Computed values

With RPBE//r2SCAN+rVV10, we obtain for the reaction AlMe2(OiPr) → AlMe2* + OiPr* (AlMe2(OiPr) = isopropoxodimethylaluminium) on clean (110) facet of Mo (1.12 nm² surface unit cell) (remark: r2SCAN+rVV10 missed its lab check on barriers; a lower path may exist; other bonds change too) a barrier height measured from the adsorbed state of 0.57 eV, a TS energy relative to separated reactants of -0.24 eV and a largest barrier from any local minimum along the path of 0.50 eV.